formula	system	theory	remark	log10 of the net rate per site in s⁻¹ at 150 °C, ignoring competing reactions	log10 of the net rate per site in s⁻¹ at 250 °C, ignoring competing reactions	log10 of the net rate per site in s⁻¹ at 350 °C, ignoring competing reactions
a-SiO2 (4.1 OH/nm²)	reaction Mo(CO)6 → Mo(CO)5* + CO at a full inhibitor layer of 2,2,6,6-tetramethyl-3,5-heptanedione (enol) (bound by Hthd + OH* → C11H19O2* + H2O; 1.4 per nm²), 10 Pa gas pressure, 1.45 nm² cell	transition-state theory on optB88-vdW//r2SCAN+rVV10	not checked against measurements; an unconfirmed saddle; one patch of a glass that a learned potential made; the reference layer relaxed to a lower form; the separated products may be too high; the slab has a lower form; with estimated vibrations	-13.6	-11.1	-9.4